DFT results

Crystal & Space group & System & Functional & Remark & Result \\
\hline
wurtzite AlN & P63mc & Be on Al's site next to Ge on Al's site, charge -1, spin 1/2, about Cs symmetry, nucleus: N with 1 Be at 1.79 Å, 2 Al at 1.89 Å and 1 Ge at 1.95 Å, 1.95 Å from the atom with the most spin & r²SCAN on HSE06 geometries & this charge is never the stable one & quadrupolar coupling constant C_Q for nitrogen-14 1.70 MHz; Voronoi atomic spin population ρ 0.139 electrons \\
hexagonal boron nitride & - & complex formed by a magnesium dopant on a boron site and antisite boron on the nitrogen sublattice (Mg_B–B_N), at the measured lattice, charge 0, spin 1/2, about C1 symmetry, nucleus: N with 3 B at 1.45 to 1.47 Å, 2.52 Å from the atom with the most spin & PBEsol on HSE06 geometries & the sign means little, as η is near 1 & quadrupolar coupling constant C_Q for nitrogen-14 0.26 MHz \\
gallium nitride (GaN) & - & molybdenum dopant on a gallium site (Mo_Ga), charge +2, spin 1/2, about Cs symmetry, nucleus: N with 1 Mo at 1.93 Å and 3 Ga at 2.03 Å, 1.93 Å from the atom with the most spin & r²SCAN on HSE06 geometries & - & quadrupolar coupling constant C_Q for nitrogen-14 0.72 MHz; Voronoi atomic spin population ρ 0.044 electrons \\
α-Al2O3 & R-3c & Mg on Al's site next to N on O's site, charge +3, spin 1/2, about C1 symmetry, nucleus: N with 2 O at 1.34 to 1.35 Å and 1 Mg at 2.11 Å, part of the defect and with the most spin & r²SCAN on HSE06 geometries & - & quadrupolar coupling constant C_Q for nitrogen-14 4.86 MHz; Voronoi atomic spin population ρ 0.638 electrons \\
beta-silicon nitride & P63/m & palladium dopant on a silicon site (Pd_Si), charge -1, spin 3/2, about Cs symmetry, nucleus: N with 2 Si at 1.68 Å and 1 Pd at 1.95 Å, 1.95 Å from the atom with the most spin & r²SCAN on HSE06 geometries & the ground state is unsure & quadrupolar coupling constant C_Q for nitrogen-14 -1.33 MHz; Voronoi atomic spin population ρ 0.378 electrons \\